cubic HfN in Fm-3m, #225, suspended (110)-oriented film, 0.64 nm in thickness,, conduction along [1-10] at 300 K, 4 atomic planes thick | PBEsol on rescaled r2SCAN geometries (remark: not checked against measurements; functionals differ widely on its moments; a lower magnetic state may have been missed) | ballistic conductance per unit width at E − E<sub>F</sub> = -0.2 eV 5.15 G₀/nm | ballistic conductance per unit width at E − E<sub>F</sub> = -0.1 eV 4.60 G₀/nm | ballistic conductance per unit width at E − E<sub>F</sub> = +0.1 eV 8.38 G₀/nm | ballistic conductance per unit width at E − E<sub>F</sub> = +0.2 eV 10.1 G₀/nm
zircon-type HfSiO<sub>4</sub>, P<sub>Si</sub>–B<sub>Si</sub> center, in the q = 0 charge state | r2SCAN meta-GGA | O QTAIM charge (single atom, 1.8 Å from the defect centre, lower-valued of 2 site types there) -1.48 e | Bader charge of one O atom 1.8 Å from the defect center (higher value of the 2 types at that distance) -1.42 e | q<sub>Bader</sub>(O) at 2.0 Å from the defect centre (mean of 2 atoms, lower-valued of 2 distinct sets there) -1.48 e | O Bader charge averaged over 2 atoms of the type with the higher signed value among 2 types 2.0 Å from the defect center -1.42 e | Hf Bader charge (mean of 2 atoms, 2.7 Å from defect centre) 2.73 e | O QTAIM charge (single atom, 3.3 Å from the defect centre, lower-valued of 2 site types there) -1.49 e
hydroxylated monoclinic HfO2(001), with 7.6 bridging OH per nm², then modified (added HF: 0.9 per nm²), recoil ejection of HfF from the surface, kick along the outward normal to the group HfF as a whole, which has 6 Hf-O bonds to the surface and whose Hf lies 1.90 Å below the highest atom, 1.06 nm² cell at 0 K, one trajectory after a recoil of 18.02 eV, the departing fragment being the kicked atoms with any ligands that hung on them, less any that have broken away | r2SCAN molecular dynamics (remark: may be off, as the trajectory didn't conserve energy well) | upward displacement of the departing fragment at t = 13.3 fs 0.55 Å | upward displacement of the departing fragment at t = 25.3 fs 1.01 Å | upward displacement of the departing fragment at t = 40.3 fs 1.54 Å | upward displacement of the departing fragment at t = 55.3 fs 2.01 Å | upward displacement of the departing fragment at t = 73.3 fs 2.52 Å | upward displacement of the departing fragment at t = 93.53 fs 3.02 Å
a shorted capacitor of polar (Pca21) Hf0.5Zr0.5O2 (111) between Pt(111) electrodes, 10 cation planes thick, ordered alloy, fcc Pt strained to fit the film, abrupt single-domain model, polarization counted from cubic fluorite | r2SCAN+rVV10 (remark: not checked against measurements) | bulk ⟨Δz⟩ (mean out-of-plane polar cation–anion offset) 0.17 Å
non-crystalline In–Ga–Zn oxide with [In]:[Ga]:[Zn] = 5:1:3, metal with a share of the trapped electrons at interstitial H (charge -1; with two electrons trapped on metals) | HSE06 ΔSCF on r2SCAN geometries (remark: not checked against measurements; a learned potential made the glass; most sites may ionize in a larger cell; some sites aren't minima in HSE06; most sites include a lasting rearrangement of the glass; most sites are probably less stable than at charge +1) | 1-standard-deviation spread of the In 3d XPS chemical shift over the 32 sites at which that atom is indium 0.31 eV
Ga-Zn-O in the amorphous phase (Ga:Zn at. ratio 1:2), O atom (bonded to 1 Ga and 3 Zn; 2.46 Å from the defect) at an O vacancy holding two H (charge +2; as one H on metal and a hydroxyl; the missing O was bonded to 2 Ga and 1 Zn; nearest metals Ga at 1.9 Å, Ga at 1.9 Å, Ga at 2.9 Å, Zn at 3.0 Å and Zn at 3.3 Å) | LAK on r2SCAN geometries (remark: such values missed their lab check; a learned potential made the glass) | C_Q(¹⁷O) 2.88 MHz
aqueous oxidation of the Si-H bond of Si(OSiH3)(SiH3)2-H (a cluster model of silicon's native oxide) by H2O2 with F⁻, 3 extra explicit H2O, preassociated etchant at 1 mol/L, multistep oxidation | ωB97M-V/C-PCM//B3LYP-D4 (remark: this method missed its lab check) | effective activation Gibbs energy at 25 °C (maximum rise above the lowest preceding minimum, reactants included) 92.7 kJ/mol | log10 of the reaction rate per bond in 1/s from the Eyring equation at 25 °C with the preassociated etchant complex at 1 M -3.5
zb-ZnS(110) at one H<sub>2</sub>S per top-layer Zn, with 1/3 of the H<sub>2</sub>S dissociated into SH and H, reaction S-H* + SiH3(NiPr2) → S-SiH3* + HNiPr2 (first ligand exchange), 1.22 nm² surface cell | transition-state theory on rev-vdW-DF2//r2SCAN+rVV10 (remark: r2SCAN+rVV10 missed its lab check on barriers; a barrierless path may exist; a lower path may exist; the products lie above the transition state; the reference surface relaxed to a lower form) | log₁₀ of the first-order rate constant for reaction from the adsorbed state, in s⁻¹, at 100 °C 7.0 | log₁₀ of the first-order rate constant for reaction from the adsorbed state, in s⁻¹, at 200 °C 8.0 | log₁₀ of the first-order rate constant for reaction from the adsorbed state, in s⁻¹, at 300 °C 8.7 | log₁₀ of the first-order rate constant for reaction from the adsorbed state, in s⁻¹, at 400 °C 9.2
free-standing rock-salt (Fm-3m) AlN(110) slab with 10 cation layers, 2×2 supercell, 2 H<sub>2</sub>O adsorbed on each surface per 46 Å² cell | r2SCAN+rVV10 (remark: not checked against measurements) | mean cation q<sub>Bader</sub> (cation layer 1 from the surface, two-face average) 2.42 e | mean cation q<sub>Bader</sub> (cation layer 2 from the surface, two-face average) 2.47 e | mean cation q<sub>Bader</sub> (cation layer 3 from the surface, two-face average) 2.47 e | mean cation q<sub>Bader</sub> (cation layer 4 from the surface, two-face average) 2.47 e | mean cation q<sub>Bader</sub> (cation layer 5 from the surface, two-face average) 2.47 e
α-cristobalite SiO<sub>2</sub>(101) surface with 4.9 single silanol groups per nm², band of the rock of CH3 bonded to Si (the 3rd highest in wavenumber of 3 such; one mode per cell) at the reacting site before the step O-SiMe3* + InMe3 → O-InMe2* + SiMe4 (earlier: SiMe3(NMe2) binds at O-H and loses NMe2 as HNMe2), cell area 1.6 nm² | DFT (PBEsol) (remark: not checked against measurements; less sure, as it couples to atoms that were held) | infrared intensity per cell for polarization perpendicular to the surface 0.2 km/mol
the reaction CO2* → CO* + O* on Ru(10-15) precovered with 8.9 O per nm², 1.35 nm² cell | harmonic transition-state theory on r2SCAN+rVV10//rev-vdW-DF2 (remark: the same calculation in rev-vdW-DF2 missed its lab check on clean surfaces' barriers; the layer rearranges into a higher form than its reference, and a lower one may exist; the barrier may be too high, as the path starts above the reactants' lowest state; the search may have missed a lower arrangement of the layer) | log10(k<sub>rev</sub>/s⁻¹) at 300 °C, per site at unit coverages 4.3
In4AsP3 in P-43m, interstitial Pd, an ordered alloy | HSE06 hybrid DFT (remark: a lower state may be missing; this method missed its lab check) | max. stable charge state q 1 e | lowest charge state that is stable 0.00 e